Simulation summary

According to DD-PBE0 on HSE06 geometries, a scandium–zirconium defect pair (ScHf–ZrHf) in o-HfO2 (space group Pca2_1) (charge 0, spin 1/2, about C1 symmetry, nucleus: Hf with 7 O at 2.03 to 2.24 Å, 2.24 Å from the atom with the most spin) (remark: the electron may be partly the host's own) has a Voronoi spin population of the atom of -0.010 electrons.